r²SCAN predicts that O vacancy with 2 added H atoms near the amorphous HfO₂/amorphous InGa₃Zn₂O₈ interface (5.8 Å into the amorphous HfO2 from interface 1) (remark: one site in one model; a lower structure may be missing; not checked against measurements) has a binding energy of 2 H relative to free atoms (positive = bound), in charge state +2 before and after of 4.82 eV. HSE gives an O vacancy with 2 added H atoms near the amorphous Al₂O₃/bixbyite In₂O₃(001) interface (7.3 Å into the bixbyite In2O3 from interface 1) (remark: one site in one model; the passivant doesn't stay bonded at the defect; an unsure charge correction; not checked against measurements) a binding energy (positive if bound) relative to 2 free H atoms (Fermi level at the VBM of bixbyite In2O3) of 9.58 eV and a binding energy (positive if bound) relative to 2 free H atoms (Fermi level at mid-gap of bixbyite In2O3) of 6.97 eV. r²SCAN predicts that an O vacancy with added 2 H near the interface of amorphous Al2O3 on amorphous InGaZn4O7 (1.0 Å into the amorphous InGaZn4O7 from interface 1) (remark: one site in one model; not checked against measurements) has a binding energy of 2 H relative to free atoms (positive = bound), in charge state +1 before and after of 3.61 eV and a binding energy of 2 H relative to free atoms (positive = bound), in charge state 0 before and after of 4.45 eV. HSE gives O vacancy with 2 added H atoms near the amorphous Al₂O₃/amorphous InGaZnO₄ interface (1.4 Å into the amorphous Al2O3 from interface 2) (remark: one site in one model; not checked against measurements) a binding energy of 2 H relative to free atoms (positive = bound), in charge state 0 before and after of 4.85 eV. HISS gives a V_O–2H complex near the a-SiO₂/a-InGaZnO₄ interface in model 2 (5.7 Å into the amorphous SiO2 from interface 2) (remark: one site in one model; the passivant doesn't stay bonded at the defect; includes a wider rearrangement of the stack; an unsure charge correction; not checked against measurements) a binding energy against dissociation into 2 free H atoms (positive = bound), at E_F = E_V of amorphous InGaZnO₄ of 11.32 eV and an energy required to remove 2 H as free atoms, with E_F at the mid-gap of amorphous InGaZnO₄ of 7.76 eV. r²SCAN gives O vacancy with 2 added H atoms near the amorphous Al₂O₃/amorphous InGa₃Zn₂O₈ interface (0.8 Å into the amorphous InGa3Zn2O8 from interface 2) (remark: one site in one model; a lower structure may be missing; the passivant doesn't stay bonded at the defect; not checked against measurements) a binding energy against dissociation into 2 free H atoms (positive = bound), at E_F = E_V of amorphous InGa₃Zn₂O₈ of 9.18 eV, an energy required to remove 2 H as free atoms, with E_F at the mid-gap of amorphous InGa₃Zn₂O₈ of 7.47 eV and an E_b relative to 2 free H atoms (positive if bound), E_F at the CBM of a-InGa₃Zn₂O₈ of 5.76 eV. HISS predicts that an O vacancy with added 2 H near the interface of amorphous Al2O3 on amorphous In3GaZn2O8 (0.4 Å into the amorphous Al2O3 from interface 2) (remark: one site in one model; a nearby site is lower; a lower state of another sort isn't counted; includes a wider rearrangement of the stack; a lower structure may be missing; not checked against measurements) has a binding energy of 2 H relative to free atoms (positive = bound), in charge state +2 before and after of 5.01 eV and an E_b relative to 2 free H atoms (positive if bound), E_F at the CBM of a-In₃GaZn₂O₈ of 5.01 eV.